Calculated properties

Calculations on Cu4TeSe3 in Pmn21 with r2SCAN+rVV10 yield a B0 of 74 GPa.
With a learned potential, on slabs that it relaxed and DFT didn't, we obtain for HgLi2SiSe4 in Pmn21 a Wulff-averaged surface energy from slabs optimized by a machine learning interatomic potential without DFT relaxation of 0.38 J m-2, a relative area of the predominant {hkl} family on the equilibrium crystal shape (ECS), from MLIP-optimized slabs without DFT reoptimization of 46 %, a Wulff shape flatness (MLIP-relaxed slabs, no DFT relaxation) of 1.189, a Wulff shape elongation (MLIP-relaxed slabs, no DFT relaxation) of 1.55 and an equilibrium morphology sphericity (slabs optimised by ML potential, not by DFT) of 0.85.